First-principles data

formula  system  method  remark  thermodynamic threshold energy at 0 K [eV]
gas-phase dissociative electron attachment e⁻ + AsH2(SMe) → AsH(SMe)⁻ + H  -  r2SCAN-D4//ωB97X-D3(BJ)  not checked against measurements  1.48
gas-phase reaction e + VCl → Cl⁺ + V + 2e  -  ωB97M-V//ωB97X-D3(BJ)  not checked against measurements; a ground state's spin is unsure  17.26
the gas-phase dissociative ionization e⁻ + ZnMe2(thf) → ZnMe(thf)⁺ + CH3 + 2 e⁻  thf: tetrahydrofuran  PBE0-D3(BJ)//ωB97X-D3(BJ)  not checked against measurements  8.00
gas-phase dissociative ionization e⁻ + GaCl(NMe2) → GaCl⁺ + NMe2 + 2 e⁻  -  r2SCAN-D4//ωB97X-D3(BJ)  not checked against measurements  10.67
H-atom loss on electron ionization of gaseous SiH₃F (products: SiH₂F⁺ + H + 2 e⁻)  -  B2GP-PLYP-D3(BJ)//ωB97X-D3(BJ)  not checked against measurements  11.93
gas-phase dissociative ionization e⁻ + SnH3(tBu) → SnH3⁺ + tBu + 2 e⁻  -  CCSD(T)//ωB97X-D3(BJ)  not checked against measurements  10.22
the gas-phase dissociative ionization e⁻ + TiO → Ti + O⁺ + 2 e⁻  -  B2GP-PLYP-D3(BJ)//ωB97X-D3(BJ)  not checked against measurements; a ground state's spin is unsure  20.50
appearance of Ta⁺ from gas-phase TaBr under electron impact (co-products: Br + 2 e⁻)  -  B2GP-PLYP-D3(BJ)//ωB97X-D3(BJ)  not checked against measurements; a ground state's spin is unsure; spin-contaminated; an atom's spin-orbit lowering may be too small  11.20
electron-impact ion-pair formation from gas-phase BOF₂ giving BOF⁺ and F⁻  -  r2SCAN-D4//ωB97X-D3(BJ)  not checked against measurements  12.92
gas-phase EI fragmentation Mg(OAc)₂ + e⁻ → [OAc]⁺ (rearrangement ion) + Mg(OAc) + 2e⁻  -  B2GP-PLYP-D3(BJ)//ωB97X-D3(BJ)  not checked against measurements  13.15
the gas-phase dissociative ionization e⁻ + AlHMe2 → AlMe2⁺ + H + 2 e⁻  -  CCSD(T)//ωB97X-D3(BJ)  not checked against measurements  9.81
gas-phase electron-impact dissociative ionization e + HfF₄(C₂H₄) → HfF₄⁺ + C₂H₄ + 2e  -  r2SCAN-D4//ωB97X-D3(BJ)  not checked against measurements  14.08